Task: estimate the PBEsol result for Fe4PdCo2 [I4mm] (-1.6% biaxial strain in the (110) plane).
Answer: average volume per atom 11.4 Å^3/atom

Task: estimate the r²SCAN result for Co2Mn2TiZr [Pc] (remark: doubtful).
Answer: magnetization M 0.88 μB per atom